Computed values

## YBO$_{3}$ (#63)
a photodiode's simulation (drift-diffusion, with HSE06's gap and AMSET on r2SCAN's bands) results
quantum efficiency at 193 nm: 0.00 %